First-principles data

Pt2Ga5 (C2/c) by r²SCAN -> permittivity at 633 nm (ε1) 1.9, permittivity at 633 nm (ε2) 33
CaSc2PaS6 (R3) by r²SCAN -> energy above hull 60 meV/atom, cohesive energy 5.53 eV/atom, density 3.90 g/cm³, formation energy with spin-orbit coupling -2.108 eV/atom
Cs2K5O2Cl3 (I4/mmm) by HSE -> computed least direct gap 2.47 eV, computed band gap with spin-orbit coupling 2.46 eV
Cu2Fe3Sn(PO4)6 (P1) by r2SCAN+U -> energy above hull 58 meV/atom, density 3.75 g/cm³, formation energy with spin-orbit coupling -2.037 eV/atom